PbReF6 [#148] | DFT-LDA | largest single-site spin moment (m_max) 2.272 μ_B
Hf3Ti2Se8Te2, 2D slab | r2SCAN meta-GGA | work function Φ 5.2 eV
La3PdZn [#12] | SevenNet-l3i5 (machine-learned potential) | volume 28 Å3/atom
Sc3AlO6 [#148], bromine atom occupying an oxygen lattice site (BrO) (site 2 of 2), 1-in-24 replacement | DFT (PBEsol) | calculated largest gap near E_F 3.864 eV | calculated HOMO-LUMO gap 0.107 eV